Calculated properties

r²SCAN gives AgNiY (Pmma, no. 51) a net spin moment of 0.00 Bohr magnetons per atom.
r²SCAN predicts that the (0001) GaBiTeO6 surface (P312, no. 149) has a semilocal EA of 2.46 eV and an ionisation potential from a semi-local functional of 5.35 eV.
TASK predicts that Li2(BF4)F (I41/amd) has a calculated E_g,dir^TASK − E_g,fund^TASK of 0.06 eV.
HSE06 predicts that V3DyBa2O11 (P2_1/c, no. 14) (remark: 4f levels left out) has a calculated bandgap energy of 5.08 eV.